Q: What does r²SCAN give for Fe1 Mn1 Ti1 (#63) (without spin polarization)?
A: The ΔE_f is 0.07 eV/atom.

Q: What does r²SCAN give for Ga1 La1 N2 (#122)?
A: The V/N is 14.5 Å^3/atom.

Q: What does r²SCAN give for Cs2 Na1 O4 Rb1 (#5)?
A: The V/N is 22.7 Å^3/atom.

Task: estimate the r²SCAN result for YbAcBe2Si2 (P63/mmc).
Answer: shear modulus G 67 GPa and Young's modulus 154 GPa

Q: What does PBE give for Cu2 I1 La2 (#194)?
A: The ΔE_f is -0.61 eV/atom.

Q: What does r²SCAN give for Cd2 Li1 O4 Tl1 (#8)?
A: The theoretical density is 7.00 g/cc.

Q: What does r2SCAN+rVV10 give for Li(NH3)Cl (Pmn21)?
A: The calculated minimum vertical gap of the isolated monolayer minus its band gap is 0.00 eV, the monolayer ionization potential is 5.90 eV, the vacuum level difference across the freestanding monolayer is 0.00 eV, the calculated bandgap difference ΔE_g (isolated layer minus bulk crystal) is -0.41 eV and the isolated-layer net areal moment density m/A is 0 μB per nm².

Q: What does r²SCAN give for F6 Ir1 Tl3 (#164)?
A: The magnetic moment is 0.00 Bohr magnetons per atom.